Calculated properties

low-density a-InGaZnO4 model with ρ = 5.24 g·cm⁻³, O atom (neighbours Ga at 1.83 Å (which has 4 O), Zn at 2.02 Å (4 O), In at 2.08 Å (5 O); 2.63 Å from the defect) at interstitial H (charge -1; as H on metal; nearest metals Ga at 1.5 Å, Ga at 2.8 Å, Zn at 3.0 Å, Ga at 3.1 Å and Zn at 3.7 Å) by LAK on r2SCAN geometries (remark: such values missed their lab check; a learned potential made the glass; usually not the lowest form at this charge) → ¹⁷O quadrupolar coupling constant C_Q 3.72 MHz, electric-field-gradient (EFG) asymmetry η 0.77